Calculated properties

compound; case; functional; remark; density of states at the Fermi level [states/(eV atom)]
Ru65W35 (amorphous); amorphized by a melt-quench cycle; LDA on PBEsol geometries; a learned potential made the glass; 0.86